Computed values

| crystal | space group | case | method | result |
|---|---|---|---|---|
| Co2TiZrP2 | #115 | - | DFT-LDA | volume 13.7 Å³ per atom |
| NbSi5C3Ge3 | #156 | (0001) biaxial strain, ε = +3.6% | DFT (PBE) | lattice constant a 3.596 Å; lattice constant c 18.01 Å; density 4.011 g/cm³; mean distance to the nearest neighbour 2.088 Å; shortest distance from C to its first shell of neighbours 1.868 Å; longest distance from C to its first shell of neighbours 2.147 Å |
| Sn8Cu3Au5 | #12 | - | r2SCAN meta-GGA | lattice constant a 13.01 Å; lattice constant b 4.293 Å; lattice constant c 13.02 Å; density 10.37 g/cm³; mean distance to the nearest neighbour 2.698 Å; β of the conventional cell 110.7 ° |
| Ni7Pd | #10 | (001) biaxial strain, ε = -1.5% | DFT (PBEsol) | longest distance from Pd to its first shell of neighbours 2.560 Å; strain normal to the (001) plane 0.984 % |